Simulation summary

formula, functional, remark, result
a-Zr67N33, r2SCAN, a learned potential made the glass; some cells are partly ordered, phonon heat capacity C_v(500 K) in the harmonic approximation 0.358 J/(g K); phonon heat capacity C_v(600 K) in the harmonic approximation 0.364 J/(g K)
amorphous As21Sb16Se50Te13, r2SCAN+rVV10, a learned potential made the glass; this method failed its lab check; its conductivities tend to be low, κ_AF(300 K) 0.148 W m-1 K-1; coefficient of thermal diffusivity at 300 K 0.113 mm²/s
a-Sn8Ge39Te53, r2SCAN+rVV10, a learned potential made the glass; its conductivities tend to be high, minimum thermal conductivity κ_min at 300 K from the Cahill model 0.30 W m-1 K-1; Cahill–Pohl κ_min in the high-temperature limit 0.31 W m-1 K-1; P-wave velocity V_P 2.58 km s⁻¹; transverse acoustic velocity 1.43 km s⁻¹
amorphous Al68Mg32 oxide, r2SCAN+rVV10, a learned potential made the glass, mean Born effective charge (BEC) on aluminum atoms 2.66 e; mean Born effective charge (BEC) on magnesium atoms 2.00 e; mean Born effective charge (BEC) on oxygen atoms -1.83 e
"a-Si32B45N23 (at.%, 2.459 g/cm3)", r2SCAN+rVV10, a learned potential made the glass; the alloy has partly unmixed, phonon heat capacity C_v(500 K) in the harmonic approximation 1.14 J/(g K); phonon heat capacity C_v(600 K) in the harmonic approximation 1.22 J/(g K)
a-Si0.69Al0.31O1.165N0.453, r2SCAN, a learned potential made the glass, static k value 6.247
a-(HfO2)0.87(Al2O3)0.13, r2SCAN+rVV10, a learned potential made the glass, mass density (ρ) 8.328 g/cm3; modulus of elasticity 152.609 GPa; average coordination number of the cations 6.081; mean bond length 2.064 angstrom; ΔE_f -3.611 eV per atom
a-Si0.55Al0.45O1.06N0.476, r2SCAN+rVV10, a learned potential made the glass; this method failed its lab check; its conductivities tend to be low, "thermal conductivity (Allen-Feldman, 600 K) 1.53 W m-1 K-1"
amorphous 59.9SnO2·14.6In2O3·12.7Ga2O3·12.7ZnO, r2SCAN+rVV10, a learned potential made the glass, mass density (ρ) 6.275 g/cm3; modulus of elasticity 120.200 GPa; average coordination number of the cations 5.393; mean bond length 2.047 angstrom; ΔE_f -1.784 eV per atom
amorphous 76.5SiO2·20.4Al2O3·3.1La2O3, r2SCAN, a learned potential made the glass, formation energy E_f -3.000 eV per atom
amorphous Sb25Ag7Ge7Se61, r2SCAN+rVV10, a learned potential made the glass; this method failed its lab check; its conductivities tend to be low, "thermal conductivity (Allen-Feldman, 600 K) 0.168 W m-1 K-1"
a-Ge26Te56Se18, r2SCAN+rVV10, a learned potential made the glass, mass density (ρ) 5.149 g/cm3; modulus of elasticity 19.055 GPa; average atomic coordination 2.577; mean bond length 2.611 angstrom; ΔE_f 0.001 eV per atom
a-(SiO2)0.93(CaO)0.07, r2SCAN with HSE06's shift, a learned potential made the glass, computed Tauc bandgap E_g 7.230 eV; n(633 nm) 1.492
a-Si0.72Ba0.28O0.86N0.573, r2SCAN+rVV10, a learned potential made the glass, mass density (ρ) 3.72 g/cm3
a-Ge13P10Te37S40, r2SCAN+rVV10, a learned potential made the glass; the alloy has partly unmixed, phonon heat capacity C_v(500 K) in the harmonic approximation 0.332 J/(g K); phonon heat capacity C_v(600 K) in the harmonic approximation 0.335 J/(g K)
a-(In2O3)0.709(WO3)0.291, r2SCAN+rVV10, a learned potential made the glass, mean Born effective charge (BEC) on indium atoms 3.39 e; mean Born effective charge (BEC) on oxygen atoms -2.17 e; mean Born effective charge (BEC) on tungsten atoms 5.87 e